Computed values

| crystal | case | functional | remark | atomic volume of the W antisite from Voronoi tessellation [Å³] |
|---|---|---|---|---|
| W replacing Si at the coincidence heterointerface of the tetragonal polymorph of WSi2, (110) face, and the Ti-terminated (111) face of TiN | energetically preferred site, antisite coverage of one per 0.71 nm², surface unit cells matched 4:9, relative rotation 0.2°, 1.2% and 0.4% strain on TiN | r2SCAN | an idealized interface, with no sites tried inside the TiN | 14.7 |